Calculations on Co$_2$Hf$_5$Sb$_2$ (space group #63) (ISPIN = 1) with r²SCAN yield a density of 11.70 g/cm³, an E$_{coh}$ of 5.60 eV per atom and a density of states at the Fermi level of 0.609 per eV per atom. With r2SCAN+rVV10, we obtain for SnBaO$_2$ (space group #14) a density of 6.17 g/cm³, a formation energy with respect to competing phases of 98 meV per atom and an E$_{coh}$ of 5.11 eV per atom. Calculations on ReW$_{23}$N$_{48}$ (space group #21) with r²SCAN yield a density of 5.66 g/cm³, a formation energy with respect to competing phases of 176 meV per atom, an E$_{coh}$ of 6.12 eV per atom and a density of states at the Fermi level of 0.09 per eV per atom. With r2SCAN+rVV10, we obtain for K2HfSe3 (space group Cmc21) a density of 4.33 g/cm³, a formation energy with respect to competing phases of 22 meV per atom and an E$_{coh}$ of 4.33 eV per atom. With r2SCAN+rVV10, we obtain for ZnInGaO4 (space group P21/m) a density of 6.42 g/cm³, a formation energy with respect to competing phases of 20 meV per atom and an E$_{coh}$ of 4.61 eV per atom. As measured, ZnInGaO4 (R-3m) has a density of 6.1 g/cm³ (single crystal, epitaxial film, X-ray reflectivity). With GGA-PBEsol, we obtain for Ga8Sn (space group I4/mmm) a density of 6.62 g/cm³, a formation energy with respect to competing phases of 35 meV per atom and a density of states at the Fermi level of 0.41 per eV per atom. Calculations on Hf$_8$CN$_4$ (space group #166) with r²SCAN yield a density of 13.26 g/cm³, a formation energy with respect to competing phases of 59 meV per atom, an E$_{coh}$ of 7.34 eV per atom and a density of states at the Fermi level of 0.45 per eV per atom. Calculations on Ac$_4$PbTe$_3$ (space group #139) with r2SCAN+rVV10 yield a density of 8.16 g/cm³, a formation energy with respect to competing phases of -8 meV per atom, an E$_{coh}$ of 4.84 eV per atom and a density of states at the Fermi level of 0.40 per eV per atom. With r²SCAN, we obtain for GaRuMg (space group #107) a density of 7.05 g/cm³, a formation energy with respect to competing phases of 37 meV per atom, an E$_{coh}$ of 3.87 eV per atom and a density of states at the Fermi level of 0.40 per eV per atom. With r2SCAN+rVV10, we obtain for ordered Cd$_{0.25}$Zn$_{0.75}$Te (space group #115) a density of 5.74 g/cm³, a formation energy with respect to competing phases of 9 meV per atom and an E$_{coh}$ of 2.57 eV per atom. With r2SCANh, we obtain for MnEuSrO$_4$ (space group #107) a density of 6.64 g/cm³ and a formation energy with respect to competing phases of 8 meV per atom. With r²SCAN, we obtain for BaPd(SeO3)2 (space group C2/c) a density of 4.77 g/cm³, a formation energy with respect to competing phases of -2 meV per atom and an E$_{coh}$ of 4.20 eV per atom. With r²SCAN, we obtain for Hf$_2$SiAs$_3$ (space group #115) a density of 9.34 g/cm³, a formation energy with respect to competing phases of 12 meV per atom, an E$_{coh}$ of 5.16 eV per atom and a density of states at the Fermi level of 0.26 per eV per atom. With MS2, we obtain for GaZnPt (space group #131) a density of 10.79 g/cm³ and a density of states at the Fermi level of 0.38 per eV per atom. With r²SCAN, we obtain for MoSi2-type ZnTi$_2$ a density of 5.55 g/cm³, a formation energy with respect to competing phases of -5 meV per atom, an E$_{coh}$ of 3.79 eV per atom and a density of states at the Fermi level of 0.90 per eV per atom. Calculations on K$_2$ZnGe$_2$O$_6$ (space group C222$_1$) with r²SCAN yield a density of 3.78 g/cm³, a formation energy with respect to competing phases of -17 meV per atom and an E$_{coh}$ of 4.45 eV per atom. With r2SCAN+rVV10, we obtain for double perovskite CuBiCs$_2$Cl$_6$ a density of 4.42 g/cm³, a formation energy with respect to competing phases of 3 meV per atom and an E$_{coh}$ of 3.22 eV per atom. Calculations on Tb$_4$CuS$_3$ (terbium copper sulfide) (space group R$\bar{3}$m) with r²SCAN yield a density of 7.57 g/cm³, a formation energy with respect to competing phases of 44 meV per atom and a density of states at the Fermi level of 0.45 per eV per atom. Calculations on In$_3$Hf$_{10}$Sb$_3$ (space group #189) with r²SCAN yield a density of 11.91 g/cm³, a formation energy with respect to competing phases of 19 meV per atom, an E$_{coh}$ of 5.31 eV per atom and a density of states at the Fermi level of 0.45 per eV per atom. With r²SCAN, we obtain for Hf36Sn18SbP17 (space group P-3m1) a density of 10.26 g/cm³, a formation energy with respect to competing phases of 76 meV per atom, an E$_{coh}$ of 5.68 eV per atom and a density of states at the Fermi level of 0.68 per eV per atom. With r2SCAN+rVV10, we obtain for lead(II) oxalate (space group #15) a density of 5.43 g/cm³, a formation energy with respect to competing phases of 72 meV per atom and an E$_{coh}$ of 5.59 eV per atom. Calculations on Re$_2$NaO$_6$ (space group #225) with GGA-PBEsol yield a density of 7.49 g/cm³, a formation energy with respect to competing phases of -16 meV per atom and a density of states at the Fermi level of 0.25 per eV per atom. With r2SCAN+rVV10, we obtain for Zr$_4$As$_3$ (space group #220) a density of 7.26 g/cm³, a formation energy with respect to competing phases of 55 meV per atom, an E$_{coh}$ of 5.94 eV per atom and a density of states at the Fermi level of 0.61 per eV per atom. With r2SCAN+rVV10, we obtain for WNa$_3$KO$_5$ (space group #12) a density of 4.29 g/cm³, a formation energy with respect to competing phases of 8 meV per atom and an E$_{coh}$ of 4.88 eV per atom.